Computed values

DFT (r2SCAN) predicts that zircon-type LuO4P has a hole mass (harmonic mean over directions) of 3.025 m_e.
GLLB-SC gives rock-salt OSr (+0.75% (001) biaxial strain) (remark: doubtful) a hole mass (harmonic mean over directions) of 1.092 m_e.
DFT-PBE predicts that CdPbSe2 (R-3m, no. 166) has a hole mass (harmonic mean over directions) of 0.454 m_e, a shear modulus (Hill average) of 21.34 GPa, a Young's modulus (Hill average) of 56.52 GPa, an elastic constant C11 of 80.74 GPa, an elastic constant C12 of 40.72 GPa and an elastic constant C13 of 40.32 GPa.
DFT-PBEsol gives CCaP2 (R-3m, no. 166) a hole mass (harmonic mean over directions) of 0.208 m_e, an elastic constant C11 of 36.09 GPa, an elastic constant C12 of 27.83 GPa, an elastic constant C13 of 29.49 GPa and an elastic constant C33 of 67.71 GPa.
DFT-PBEsol predicts that AlAs (under 1.5 GPa pressure) has a hole mass (harmonic mean over directions) of 0.239 m_e.
DFT-PBEsol predicts that Li3Sb (Fm-3m, no. 225) (+0.8% (001) biaxial strain) has a hole mass (harmonic mean over directions) of 0.278 m_e, an energy relative to the unstrained cell of 0.345 meV/atom and a mean in-plane stress, positive in tension of 0.412 GPa.
DFT-PBEsol predicts that AlN (+0.5% (10-10) biaxial strain) has a hole mass (harmonic mean over directions) of 0.648 m_e, a shear modulus (Hill average) of 119.3 GPa, a Young's modulus (Hill average) of 297.7 GPa, an energy relative to the unstrained cell of 0.621 meV/atom and a mean in-plane stress, positive in tension of 1.966 GPa. In the lab, unstrained AlN (P63mc) shows a shear modulus of 131 GPa. In the lab, unstrained AlN (hexagonal, P63mc) shows a Young's modulus of 350 GPa (ceramic).
MS2 gives AlBN2 (R3m) (-1.5% biaxial strain in the (0001) plane) a hole mass (harmonic mean over directions) of 0.863 m_e, an energy relative to the unstrained cell of 7.530 meV/atom and a mean in-plane stress, positive in tension of -9.977 GPa.
r²SCAN+rVV10 predicts that NaO2Tl (R-3m, no. 166) has a hole mass (harmonic mean over directions) of 1.116 m_e.
GLLB-SC predicts that pyrite FeS2 (Pa-3, no. 205) (under 5 GPa pressure) (remark: doubtful) has a hole mass (harmonic mean over directions) of 2.245 m_e.
GFN1-xTB (tight binding) gives wurtzite BN (+1.6% (11-20) biaxial strain) a hole mass (harmonic mean over directions) of 0.990 m_e, an energy relative to the unstrained cell of 9.260 meV/atom and a mean in-plane stress, positive in tension of 15.29 GPa.
DFT (LDA) gives AlInSb2 (P-4m2, no. 115) a hole mass (harmonic mean over directions) of 0.085 m_e and an energy of mixing from AlSb and InSb in the F-43m structure of 7.158 meV/atom.
LAK predicts that hexagonal La2O3 (P-3m1) (-3.6% uniaxial strain along [0001], other dimensions held) (remark: doubtful) has a hole mass (harmonic mean over directions) of 1.872 m_e.
DFT (LDA) gives CaF6K2Mg (Fm-3m, no. 225) (remark: doubtful) a hole mass (harmonic mean over directions) of 3.152 m_e.
DFT-PBE predicts that NaCl-type SSr (uniaxial [001] strain of +1%) has a hole mass (harmonic mean over directions) of 0.524 m_e, an energy relative to the unstrained cell of 0.901 meV/atom and a uniaxial stress, positive in tension of 0.996 GPa.
r²SCAN+D4 predicts that zinc-blende AlP (F-43m, no. 216) (uniaxial [001] strain of +2.4%) has a hole mass (harmonic mean over directions) of 0.366 m_e, an energy relative to the unstrained cell of 3.489 meV/atom and a uniaxial stress, positive in tension of 2.369 GPa.
DFT-PBEsol gives cubic K3Bi (Fm-3m) (at 0.5 GPa) (remark: doubtful) a hole mass (harmonic mean over directions) of 0.192 m_e.
DFT-PBEsol predicts that NbO8Rb3 (I-42m, no. 121) (remark: doubtful) has a hole mass (harmonic mean over directions) of 3.981 m_e.
WC predicts that B6P (R-3m, no. 166) (+2.4% equibiaxial strain in (0001), other strain components zero) (remark: doubtful) has a hole mass (harmonic mean over directions) of 0.700 m_e.
DFT (LDA) gives HfNiSi (F-43m) a hole mass (harmonic mean over directions) of 0.738 m_e.
LAK predicts that Mg2O4Si (Fd-3m, no. 227) (uniaxial [001] strain of +1.6%) (remark: doubtful) has a hole mass (harmonic mean over directions) of 6.969 m_e.
WC predicts that C2SiTi (P3m1, no. 156) has a hole mass (harmonic mean over directions) of 0.311 m_e.
DFT-PBEsol predicts that CsNaS (P4/nmm, no. 129) (under 1.5 GPa pressure) has a hole mass (harmonic mean over directions) of 1.201 m_e.
DFT-PBEsol predicts that zinc-blende SZn (-3% (001) biaxial strain) has a hole mass (harmonic mean over directions) of 0.359 m_e and an energy relative to the unstrained cell of 11.83 meV/atom. Experiment gives unstrained SZn (zincblende, F-43m) a hole mass of 0.59 m_e (300 K).
DFT (LDA) gives β-CN2Sr (-0.8% (0001) biaxial strain) a hole mass (harmonic mean over directions) of 0.767 m_e, an energy relative to the unstrained cell of 0.621 meV/atom and a mean in-plane stress, positive in tension of -0.773 GPa.
GLLB-SC gives Cd2HgS3 (P3m1, no. 156) a hole mass (harmonic mean over directions) of 0.286 m_e.
DFT-PBEsol predicts that In2AlAs3 (Imm2) (on the lattice of In2AlP3) has a hole mass (harmonic mean over directions) of 0.145 m_e.
AM05 gives C2HfSi (P3m1, no. 156) a hole mass (harmonic mean over directions) of 0.911 m_e.
PBE+D3(BJ) gives GeMgO3 (R-3c, no. 167) (remark: doubtful) a hole mass (harmonic mean over directions) of 0.866 m_e.
DFT (LDA) gives rock-salt CaSe (Fm-3m, no. 225) a hole mass (harmonic mean over directions) of 0.370 m_e.
LDA+SOC predicts that cubic perovskite CsF3Hg (remark: doubtful) has a hole mass (harmonic mean over directions) of 0.830 m_e.
DFT (LDA) gives β-N3Na a hole mass (harmonic mean over directions) of 2.092 m_e.